clean Cu(111), surface Cu atom (bonded to 9 Cu, and to N and Co of the adsorbate; 0.1 Å below the adsorbate-free surface's top heavy atom) beside intact adsorbed Co(CO)3(NO), adsorbed at a surface density of 1.14 × 10¹⁴ per cm² / RPBE ΔSCF on r²SCAN+rVV10 geometries (remark: its lab check passed, but had no case like this) / BE(Cu 2p3/2) relative to the Fermi edge with single-line experimental calibration: 932.98 eV / binding energy offset of the copper 2p3/2 photoemission peak from the substrate's own peak: 0.17 eV